yavapaiite-type BaGe(PO₄)₂, K_Ba by r2SCAN with HSE06 band edges (remark: further charges may be stable) -> photoluminescence linewidth at room temperature for recombination of a conduction-band electron with the defect in charge state 0 0.82 eV